First-principles data

| compound | case | theory | remark | quadrupolar coupling constant CQ of ¹¹⁵In [MHz] | ηQ | integrated spin magnetization in the atom's Voronoi volume [electrons] | s-projected spin magnetization within the atom's PAW sphere [electrons] | p-projected spin magnetization within the atom's PAW sphere [electrons] | atomic d spin population ρd (PAW sphere) [electrons] |
|---|---|---|---|---|---|---|---|---|---|
| cubic In2O3 | C-vacancy pair (C_{O}–V_{O}), charge +1, spin 1/2, about C1 symmetry, nucleus: In with 5 O at 2.18 to 2.26 Å and 1 C at 2.21 Å, 2.21 Å from the atom with the most spin | HSE06 | this charge is never the stable one | -208 | 0.65 | 0.006 | -0.003 | 0.002 | 0.004 |